* substitutional Ru on Ti sites at the (131) twin boundary in C54 TiSi2, 1.37 at./nm² of solute, a < b < c: r2SCAN meta-GGA (remark: not checked against measurements) segregation energy from the same sort of site in bulk TiSi2 (negative if bound) (most stable site) -0.26 eV